DFT results

Ti2Nb7MoTe16 [P-6m2], double counting: fixed, bands: r2scan, kelvin: 600 by r2SCAN+DMFT at 600 K with a fixed double counting, paramagnetic -> band gap of the paramagnetic state from DMFT 0.0 eV, maximum persistent local moment μ_loc (one Cartesian component, paramagnetic DMFT) 0.96 Bohr magnetons, max. local √⟨m_z²⟩ (DMFT) 1.79 Bohr magnetons
TbMo₆S₈ [R3̄] by PBEsol+DMFT at 600 K with a fixed double counting, paramagnetic (remark: 4f levels left out; 4f moments left out) -> band gap of the paramagnetic state from DMFT 0.0 eV, DMFT mass enhancement 1.10, electronic specific heat coefficient γ per formula unit from dynamical mean-field theory 15.3 mJ/(mol K²), DMFT instantaneous local magnetic moment 1.7 Bohr magnetons, long-time local moment from DMFT 0.10 Bohr magnetons [expt.: band gap = 0 eV (Mo6PbS8 type, a metal, no gap)]
Nb₂Fe [Cmmm], double counting: fixed, bands: r2scan, kelvin: 600 by r2SCAN+DMFT at 600 K with a fixed double counting, paramagnetic -> band gap of the paramagnetic state from DMFT 0.0 eV, maximum persistent local moment μ_loc (one Cartesian component, paramagnetic DMFT) 0.95 Bohr magnetons, max. local √⟨m_z²⟩ (DMFT) 2.00 Bohr magnetons
LaNi₃Au₂ [P6/mmm], double counting: fixed, bands: pbesol, kelvin: 600 by PBEsol+DMFT at 600 K with a fixed double counting, paramagnetic -> band gap of the paramagnetic state from DMFT 0.0 eV, DMFT mass enhancement 1.67, electronic specific heat coefficient γ per formula unit from dynamical mean-field theory 18.1 mJ/(mol K²), maximum persistent local moment μ_loc (one Cartesian component, paramagnetic DMFT) 0.17 Bohr magnetons, max. local √⟨m_z²⟩ (DMFT) 1.01 Bohr magnetons
Ta₂Fe₃Ge [P6₃/mmc], double counting: fixed, bands: pbesol, kelvin: 600 by PBEsol+DMFT at 600 K with a fixed double counting, paramagnetic -> band gap of the paramagnetic state from DMFT 0.0 eV, DMFT mass enhancement 2.49, electronic specific heat coefficient γ per formula unit from dynamical mean-field theory 72.7 mJ/(mol K²), maximum persistent local moment μ_loc (one Cartesian component, paramagnetic DMFT) 1.03 Bohr magnetons, max. local √⟨m_z²⟩ (DMFT) 2.00 Bohr magnetons
V2Pd5Cu [P4/mmm], double counting: fixed, bands: pbesol, kelvin: 600 by PBEsol+DMFT at 600 K with a fixed double counting, paramagnetic -> band gap of the paramagnetic state from DMFT 0.0 eV, maximum persistent local moment μ_loc (one Cartesian component, paramagnetic DMFT) 2.39 Bohr magnetons, max. local √⟨m_z²⟩ (DMFT) 2.79 Bohr magnetons
Li₂Rh [Fm3̄m] by PBEsol+DMFT at 600 K with a fixed double counting, paramagnetic -> band gap of the paramagnetic state from DMFT 0.0 eV, DMFT mass enhancement 1.27, electronic specific heat coefficient γ per formula unit from dynamical mean-field theory 5.5 mJ/(mol K²), max. local √⟨m_z²⟩ (DMFT) 0.90 Bohr magnetons, maximum persistent local moment μ_loc (one Cartesian component, paramagnetic DMFT) 0.19 Bohr magnetons
LiVCoGe [F-43m], double counting: fixed, bands: pbesol, kelvin: 600 by PBEsol+DMFT at 600 K with a fixed double counting, paramagnetic -> band gap of the paramagnetic state from DMFT 0.0 eV, DMFT mass enhancement 1.88, electronic specific heat coefficient γ per formula unit from dynamical mean-field theory 40.4 mJ/(mol K²), maximum persistent local moment μ_loc (one Cartesian component, paramagnetic DMFT) 1.16 Bohr magnetons, max. local √⟨m_z²⟩ (DMFT) 2.18 Bohr magnetons